ordered Ge0.25Si0.75C [I-42m], hydrogen interstitial (H_i) by r2SCAN, against HSE06's band edges → defect donor level below the conduction band edge 0.57 eV, acceptor level above the VBM 1.78 eV, deepest defect level measured from the nearest band edge 0.57 eV, formation energy of H_i⁺ at the VBM relative to H2 gas 1.32 eV